Crystal  Symmetry  Case  Theory  Remark  Result
Ga3P2As  Cc  (010) surface, 17.5 Å film  HISS  -  computed band-gap energy 1.93 eV
SiBiTe₃  -  germanium atom occupying a bismuth lattice site (Ge(Bi)) in a sheet, 1 out of 6  r2SCAN  doubtful  net magnetic moment of the simulation cell (spin only) 0.500 μ_B; highest spin moment of any atom 0.055 μ_B
Ruddlesden–Popper TiPrNaO₄  -  sulfur atom occupying an oxygen lattice site (S(O)) (5-fold site), with 12.5% sulfur  HSE06  -  net magnetic moment of the simulation cell (spin only) 4 μ_B; highest spin moment of any atom 1.931 μ_B
Fe₅Hf  F-43m  neutral vacancy on the hafnium sublattice (V(Hf)), 24-atom simulation cell  PBEsol+DMFT  -  largest lasting magnetic moment of any d shell in the paramagnetic regime 2.551 μ_B; max. instantaneous d moment 2.783 μ_B
CdLaAgF₆  P-6  -  RS-DDH  -  computed band-gap energy 5.80 eV
Ga₂InP₃  Pmn2₁  neutral gallium-on-phosphorus antisite defect (Ga(P)) (next to 1 Ga and 3 In), 24-atom simulation cell  r2SCAN  doubtful  net magnetic moment of the simulation cell (spin only) 0.222 μ_B; highest spin moment of any atom 0.027 μ_B
VPd  P4/nmm  -  PBEsol  -  atomic volume 13.8 Å³/atom
Al₄RuMo  Cmmm  silicon atom occupying an aluminum lattice site (Si(Al)) (next to 9 Al, 2 Mo and 3 Ru), 1 out of 24  r2SCAN  -  D(E) averaged from about 0.4 eV below to about 0.4 eV above E_F 0.779 states/eV per atom
Sn₂LaLi(1 0 0)  Cmcm  11.3 Å thick layer  r2SCAN  -  average nearest-neighbor distance ⟨d_NN⟩ 2.841 Å; film thickness (nucleus to nucleus) 10.39 Å; minimum interatomic distance 2.578 Å
Ni₂Ti₃(1 1 0)  P4/mmm  6.3 Å thick layer  r2SCAN+rVV10  -  E_vac − E_F 4.04 eV
Fe2NiGa  F-43m  (110) surface, 4.0 Å film  HSE06  -  highest spin moment of any atom 3.279 μ_B
AuBa₄PTeS  Pm  -  HSE06  -  Te–neighbour distance averaged over the 6 closest atoms 3.462 Å
CoAs₂O₆(10-11)  P-31m  6.1 Å thick layer  HSE06  not the ground state  average nearest-neighbor distance ⟨d_NN⟩ 1.793 Å; film thickness (nucleus to nucleus) 5.113 Å; minimum interatomic distance 1.684 Å
Sn₂Ir₂Ba  I4/mmm  -  HSE06  -  D(E) averaged from about 0.2 eV below to about 0.2 eV above E_F 0.225 states/eV per atom
Au₃Sc  Pmmn  -  HSE06  -  computed band-gap energy 0.00 eV
TaNb4Cu4Si4  I4/m  Fe substituting for Cu, 1 in 8  r2SCAN  -  unit-cell parameter a 10.17 Å; c 3.595 Å; average of the 12 shortest interatomic distances from the doping site 2.651 Å; change in average atomic volume 0.127 %